Calculated properties

When the Ar_i defect in Ta2N (space group P-31m) (lowest-energy site, Ar coordinated by 6 Ta and 6 N, host Ta atoms pushed off their lattice sites, referenced to Ar gas) is calculated with r²SCAN (remark: not checked against measurements; the lowest interstitial has a host atom off its site, which may take a high barrier to reach; in the undisturbed crystal it would dissolve less, bind to vacancies more strongly and perhaps move faster), the solution energy (without zero-point energy) is 11.81 eV and the solution energy (with zero-point energy) is 11.86 eV.

When the Zn_Co defect in CoSi2 (space group Fm-3m) (Δμi ≤ 0 and vacancy E_f ≥ 0 as the only bounds on the rich limits, no limits from other compounds) is calculated with PBEsol on r²SCAN geometries (remark: not checked against measurements), the solution energy (Co-rich, Zn from bulk Zn) is 2.26 eV and the solution energy (Si-rich, Zn from bulk Zn) is 0.52 eV.

When the Ca_Rh defect in RhSi (space group Pnma) (Δμi ≤ 0 and vacancy E_f ≥ 0 as the only bounds on the rich limits, no limits from other compounds) is calculated with RPBE on r²SCAN geometries (remark: not checked against measurements), the solution energy (Rh-rich, Ca from bulk Ca) is 3.41 eV and the solution energy (Si-rich, Ca from bulk Ca) is 1.83 eV.

We ran RPBE on r²SCAN geometries on the Fe_N defect in ZrN (space group Fm-3m) (Δμi ≤ 0 and vacancy E_f ≥ 0 as the only bounds on the rich limits, no limits from other compounds) (remark: not checked against measurements) and found that its solution energy (Zr-rich, Fe from bulk Fe) is 2.75 eV and its solution energy (N-rich, Fe from bulk Fe) is 4.72 eV.

When the bound P–vacancy pair, with the vacancy on the W site, in WSi2 (space group I4/mmm) (P with 7 Si and 1 W neighbors, incl. vacancy formation, μ_P from PH3 with H2 released, μ_W from pure W) is calculated with r²SCAN+rVV10 on rescaled r²SCAN geometries (remark: not checked against measurements; vacancy energies converge slowly with the cell's size in this crystal), the solution energy (without zero-point energy) is 5.29 eV and the solution energy (with zero-point energy from r2SCAN) is 5.10 eV.

We ran PBEsol on r²SCAN geometries on the Ge_Al defect in NbAl3 (space group I4/mmm) (lowest-energy inequivalent site, rich limits bounded by the elemental phases or spontaneous vacancy formation, competing compounds not considered) (remark: not checked against measurements) and found that its solution energy (Nb-rich, Ge from bulk Ge) is -0.29 eV and its solution energy (Al-rich, Ge from bulk Ge) is 0.27 eV.

We ran r²SCAN on interstitial vanadium in RuSi (space group Pm-3m) (remark: not checked against measurements; the lone guest isn't fully relaxed; it pushes an atom of Si off its site) and found that its solution energy (against bulk V) is 6.52 eV.

We ran RPBE on r²SCAN geometries on the Sb_Al defect in AuAl2 (space group Fm-3m) (remark: not checked against measurements) and found that its solution energy (against bulk Sb and bulk Al) is 1.36 eV.